DFT results

Calculations on tetragonal La₂Y₂O in P4/mmm with r2SCAN+D3(BJ) (remark: doubtful: the cell and its end members may not have kept one structure) yield an energy relative to the composition-weighted average of La₄O and Y₄O in their Pm3̄m forms of -61.89 meV per atom.